Calculated properties

Compound	System	Method	Remark	Charge state of lowest formation energy over the whole Si band gap [e]
near-interface O vacancy in SiO<sub>2</sub>/Si(001)	0.5 Å deep in a-SiO<sub>2</sub>, measured from interface 1	hybrid DFT (HSE06)	one site in one model; shallow levels aren't counted	0.00